Calculated properties

Compound	Symmetry	Case	Functional	Remark	Quadrupole coupling eQVzz/h of ¹⁷O [MHz]	Net spin on the atom (in its Voronoi cell) [electrons]
hafnium zirconate	Pc	La substituting for Hf paired with N substituting for O, polar orthorhombic phase, Hf and Zr in alternate (001) planes, charge +1, spin 1/2, on the O site with 2 Hf and 2 Zr at a mean 2.19 Å, about C1 symmetry, nucleus: O with 2 Hf at 2.03 to 2.21 Å and 1 Zr at 2.13 Å, 2.64 Å from the atom with the most spin	r2SCAN on HSE06 geometries	this charge is never the stable one	1.61	0.032
monoclinic hafnium dioxide	P2₁/c	In substituting for Hf paired with La substituting for Hf, charge -1, spin 1/2, about C1 symmetry, nucleus: O with 3 Hf at 2.05 to 2.13 Å, 2.74 Å from the atom with the most spin	r2SCAN on HSE06 geometries	this charge is never the stable one	0.53	0.024